Computed values

Within r²SCAN+rVV10, C₈H₄BrN₂OTl (space group P2₁/c, no. 14) is found to have a splitting of the top two valence bands of 0.00 eV.
Within r2SCAN meta-GGA, Y₃Mg₃RhCuAl (space group P6̄, no. 174) is found to have an imaginary part of the interband dielectric function at 3 eV of 9.1 and an imaginary part of the interband dielectric function at 5 eV of 6.7.
Rb₄HCl₃ (space group Cmmm, no. 65) was studied in r²SCAN+rVV10, where its ΔE_hull equals 15 meV per atom, its cohesive energy (E_coh) equals 2.96 eV/atom and its theoretical density equals 2.79 g/cc.
the calcium copper oxide Ca₂Cu₃O₅ (space group Immm, no. 71) was studied in r²SCAN+U, where its EFG tensor eigenvalue V_zz for Ca equals 0.94 ×10²¹ V/m², its asymmetry parameter η of the Ca EFG tensor equals 0.92, its Ca quadrupolar coupling constant C_Q (absolute value) equals 0.927 MHz and its highest ν_NQR(Ca) equals 0.180 MHz.